With r2SCAN, we obtain for bismuth dioxide (BiO2) in P21 a net spin moment of 0.00 μB/atom.

Calculations on Ta3HfCu3O12 in R3 with r2SCAN (remark: the magnetic order is undecided) yield a net spin moment of 0.11 μB/atom.

With r2SCAN+rVV10, we obtain for PrSiC6 in P6/mmm (remark: 4f moments left out) a net spin moment of 0.00 μB/atom.

Calculations on Pt2AsP3 in P21 with r2SCAN yield a net spin moment of 0.00 μB/atom.

With PBEsol, we obtain for BiCa2SrN in P4/mmm a net spin moment of 0.00 μB/atom.

Calculations on molybdenum tetraboride (MoB4) in R-3m with LDA yield a net spin moment of 0.00 μB/atom.

Calculations on Sc2CuSr2BaNaO5Te2 in Cmme with r2SCAN yield a net spin moment of 0.00 μB/atom.

Calculations on iridium diarsenide (IrAs2) in Fdd2 with r2SCAN yield a net spin moment of 0.00 μB/atom.

With r2SCAN+rVV10, we obtain for Hg6EuP16Se in P1 (remark: the magnetic order is undecided) a net spin moment of 0.29 μB/atom.

With r2SCAN, we obtain for half-Heusler zirconium nickel tin in F-43m a net spin moment of 0.00 μB/atom.

Calculations on Pt45Y13La6 in R3m with r2SCAN yield a net spin moment of 0.00 μB/atom.

Calculations on Sn7Co6Ti7 in R3 with r2SCAN yield a net spin moment of 0.00 μB/atom.

With r2SCAN, we obtain for Ti2Si in P-62m a net spin moment of 0.00 μB/atom.

With HSE06, we obtain for AlCuTeS in Cc a net spin moment of 0.00 μB/atom.

With r2SCAN, we obtain for Mg2LiNaSb2O8 in I-4 a net spin moment of 0.00 μB/atom.

Calculations on Na2TeO2F4 in P42/mnm with r2SCAN+rVV10 yield a net spin moment of 0.00 μB/atom.

Calculations on CsNbO3 in P4mm with HSE06 yield a net spin moment of 0.00 μB/atom.

Calculations on ZnGe2F6 in Pmn21 with r2SCAN+rVV10 yield a net spin moment of 0.00 μB/atom.

Calculations on Al11Mn4 in P-1 with r2SCAN yield a net spin moment of 0.15 μB/atom.

With r2SCAN, we obtain for AlGaRe in I4mm a net spin moment of 0.26 μB/atom.

Calculations on FeNiBiSbS2 in P21 with r2SCAN+rVV10 yield a net spin moment of 0.00 μB/atom.

Calculations on Ta2Ce2C3 in Cmmm with r2SCAN yield a net spin moment of 0.00 μB/atom.

With r2SCAN, we obtain for Mg39PbO40 in C2/m a net spin moment of 0.00 μB/atom.

With PBEsol, we obtain for Zn9Pd9Si2 in P21/c a net spin moment of 0.00 μB/atom.